- intermetallic CeMg₃ (#225): DFT (r2SCAN) ΔHf -0.1 eV/atom [experimental value: formation enthalpy -17 kcal/mol (298 K)]
- calcium manganese fluoride CaMnF₄ (#140): r²SCAN+U ΔHf -3.6 eV/atom
- KAg2NpCl8 (P-1): r²SCAN+U ΔHf -1.5 eV/atom
- Ca2AgAu3Ga4 (P-4m2): DFT (r2SCAN) ΔHf -0.5 eV/atom
- Mn4CoAl5 (P4/mmm): DFT (r2SCAN) ΔHf -0.4 eV/atom
- cobalt telluride Co₃Te₄ (#227): DFT (r2SCAN) ΔHf -0.1 eV/atom
- BaGe₂Br₆ (#12): r²SCAN+rVV10 ΔHf -1.2 eV/atom
- LiSr2PuO6 (P21/c): DFT (r2SCAN) ΔHf -2.8 eV/atom
- intermetallic Ca₅Al₂ (#72): DFT (r2SCAN) ΔHf -0.2 eV/atom
- Y3AuAl3Sn2 (P-62m): DFT (r2SCAN) ΔHf -0.7 eV/atom
- intermetallic Y₆CoRh (#31): DFT (r2SCAN) ΔHf -0.3 eV/atom
- VMnB4 (P6/mmm): DFT (r2SCAN) ΔHf -0.5 eV/atom
- Ta3Mn7FeAl (P3m1): DFT (r2SCAN) ΔHf -0.1 eV/atom
- cesium rubidium plutonium oxide Cs₄RbPu₃O₁₂ (#139): DFT (r2SCAN) ΔHf -2.4 eV/atom
- strontium actinium bismuth oxide Sr₂AcBiO₆ (#14): DFT (r2SCAN) ΔHf -2.6 eV/atom
- intermetallic Sr₂InBi₄ (#115): r²SCAN+rVV10 ΔHf -0.6 eV/atom
- CuAgAl (P21/m): DFT (r2SCAN) ΔHf -0.1 eV/atom
- ThReBr (P-3m1): r²SCAN+rVV10 ΔHf -0.9 eV/atom
- Ni12Ga3Si (P4/mmm): DFT (r2SCAN) ΔHf -0.3 eV/atom
- potassium lithium tungsten sulfide KLiWS₄ (#11): r²SCAN+rVV10 ΔHf -1.0 eV/atom
- Mg2IrCu (Fm-3m): DFT (r2SCAN) ΔHf -0.3 eV/atom
- intermetallic Ti₅Ta₂Nb₅ (#12): DFT (r2SCAN) ΔHf 0.0 eV/atom
- Zr3PtC (Cmcm): DFT (r2SCAN) ΔHf -0.9 eV/atom
- intermetallic CaZn₃ (#166): DFT (r2SCAN) ΔHf -0.3 eV/atom